DFT results

When a surface Si atom (bonded to 3 Co and Si, and to Si of the adsorbate; level with the adsorbate-free surface's top heavy atom) beside intact adsorbed SiF2 on clean CoSi₂(111) surface with Si–Co–Si trilayer termination (surface coverage 0.91 nm⁻²) is calculated with r²SCAN+rVV10, the min. Si-Co bond distance is 2.23 Å, the longest Si–Co bond length is 2.38 Å, the silicon–silicon bond length is 2.56 Å and the bond distance r(Si–Si) to the adsorbate is 2.40 Å.